{"compound": "W(110) (clean surface)", "system": "surface W atom (bonded to 10 W, and to 2 N of the adsorbate; level with the adsorbate-free surface's top heavy atom; one of 2 alike) beside reacted N2O (split into N2 (on W) and O (on W)), 0.88 nm⁻² coverage", "method": "RPBE ΔSCF on r2SCAN+rVV10 geometries", "remark": "its lab check passed, but had no case like this; other products may be lower", "BE(W 4f7/2) relative to the Fermi edge with single-line experimental calibration [eV]": 31.45, "binding energy offset of the tungsten 4f7/2 photoemission peak from the substrate's own peak [eV]": 0.06}